First-principles data

crystal; system; method; remark; result
amorphous In-Ga-Zn oxide (In:Ga:Zn = 1:4:1); "nearest metal to an H on metal at an O vacancy holding one H (charge -1; with two electrons trapped on metals)"; HSE06 on r2SCAN geometries; "such values missed their lab check; a learned potential made the glass; some sites may ionize in a larger cell; some sites include a lasting rearrangement of the glass; most sites are probably less stable than at charge +1"; "average magnitude of C_Q(⁷¹Ga) over 19 such Ga sites 23.5 MHz; smallest absolute ⁷¹Ga NQCC (C_Q) across 19 sites where that atom is Ga 8.9 MHz; maximum absolute ⁷¹Ga quadrupolar coupling constant C_Q among 19 sites where that atom is Ga 39.6 MHz; 1σ scatter in the magnitude of C_Q(⁷¹Ga) over 19 sites occupied by Ga 8.7 MHz; mean absolute ⁷¹Ga quadrupolar coupling constant C_Q for the 13 GaO_3H_1 sites 23.5 MHz; mean absolute ⁷¹Ga quadrupolar coupling constant C_Q for the 6 GaO_4H_1 sites 23.5 MHz"
amorphous Ga-Zn-O with Ga:Zn = 2:1; metal atom (of those within 4 Å) whose 1s level changes most at interstitial H (charge +1); DFT-r2SCAN; "such values missed their lab check; a learned potential made the glass; some sites include a lasting rearrangement of the glass"; "maximum absolute ⁷¹Ga quadrupolar coupling constant C_Q among 19 sites where that atom is Ga 32.5 MHz; 1σ scatter in the magnitude of C_Q(⁷¹Ga) over 19 sites occupied by Ga 6.4 MHz; mean ⁷¹Ga NQCC magnitude C_Q, averaged over the 14 sites bonded to 4 O 18.2 MHz; mean ⁷¹Ga NQCC magnitude C_Q, averaged over the 4 sites bonded to 5 O 18.1 MHz"
a-In–Ga–Zn–O with cation ratio In:Ga:Zn = 2:3:1; "metal with a share of the trapped electrons at interstitial H (charge -1; with two electrons trapped on metals)"; HSE06 on r2SCAN geometries; "such values missed their lab check; a learned potential made the glass; some sites may ionize in a larger cell; some sites aren't minima in HSE06; most sites include a lasting rearrangement of the glass; most sites are probably less stable than at charge +1"; "average magnitude of C_Q(⁷¹Ga) over 20 such Ga sites 23.8 MHz; smallest absolute ⁷¹Ga NQCC (C_Q) across 20 sites where that atom is Ga 10.5 MHz; maximum absolute ⁷¹Ga quadrupolar coupling constant C_Q among 20 sites where that atom is Ga 39.2 MHz; 1σ scatter in the magnitude of C_Q(⁷¹Ga) over 20 sites occupied by Ga 7.4 MHz"
amorphous Ga-Zn oxide (Ga:Zn = 1:2); metal atom (of those within 4 Å) whose 1s level changes most at interstitial H (charge +1); DFT-r2SCAN; "such values missed their lab check; a learned potential made the glass; most sites include a lasting rearrangement of the glass"; "average magnitude of C_Q(⁷¹Ga) over 10 such Ga sites 16.1 MHz; smallest absolute ⁷¹Ga NQCC (C_Q) across 10 sites where that atom is Ga 9.1 MHz; maximum absolute ⁷¹Ga quadrupolar coupling constant C_Q among 10 sites where that atom is Ga 36.9 MHz; 1σ scatter in the magnitude of C_Q(⁷¹Ga) over 10 sites occupied by Ga 8.4 MHz"
amorphous Ga-Zn oxide (Ga:Zn = 5:1); metal with a share of the trapped electrons at an O vacancy (charge 0); HSE06 on r2SCAN geometries; "such values missed their lab check; a learned potential made the glass; some sites include a lasting rearrangement of the glass"; "average magnitude of C_Q(⁷¹Ga) over 60 such Ga sites 23.5 MHz; smallest absolute ⁷¹Ga NQCC (C_Q) across 60 sites where that atom is Ga 10.8 MHz; maximum absolute ⁷¹Ga quadrupolar coupling constant C_Q among 60 sites where that atom is Ga 38.4 MHz; 1σ scatter in the magnitude of C_Q(⁷¹Ga) over 60 sites occupied by Ga 6.3 MHz; mean ⁷¹Ga NQCC magnitude C_Q, averaged over the 50 sites bonded to 3 O 24.1 MHz; mean ⁷¹Ga NQCC magnitude C_Q, averaged over the 10 sites bonded to 4 O 20.3 MHz"
amorphous In-Ga-O with In:Ga = 3:1; "nearest metal to an H on metal at an O vacancy holding one H (charge -1; with two electrons trapped on metals)"; LAK on r2SCAN geometries; "such values missed their lab check; a learned potential made the glass; most sites may ionize in a larger cell; some sites aren't minima in HSE06; some sites include a lasting rearrangement of the glass; most sites are probably less stable than at charge +1"; "average magnitude of C_Q(⁷¹Ga) over 7 such Ga sites 16.4 MHz; smallest absolute ⁷¹Ga NQCC (C_Q) across 7 sites where that atom is Ga 10.7 MHz; maximum absolute ⁷¹Ga quadrupolar coupling constant C_Q among 7 sites where that atom is Ga 22.9 MHz; 1σ scatter in the magnitude of C_Q(⁷¹Ga) over 7 sites occupied by Ga 4.1 MHz"
amorphous InGaZnO4; nearest metal to an H on metal at interstitial H (charge -1); DFT-r2SCAN; "such values missed their lab check; a learned potential made the glass; some sites aren't minima in HSE06; some sites include a lasting rearrangement of the glass; most sites probably have a lower form"; "average magnitude of C_Q(⁷¹Ga) over 18 such Ga sites 19.4 MHz; smallest absolute ⁷¹Ga NQCC (C_Q) across 18 sites where that atom is Ga 6.5 MHz; maximum absolute ⁷¹Ga quadrupolar coupling constant C_Q among 18 sites where that atom is Ga 36.7 MHz; 1σ scatter in the magnitude of C_Q(⁷¹Ga) over 18 sites occupied by Ga 9.0 MHz; mean absolute ⁷¹Ga quadrupolar coupling constant C_Q for the 8 GaO_4H_1 sites 21.8 MHz"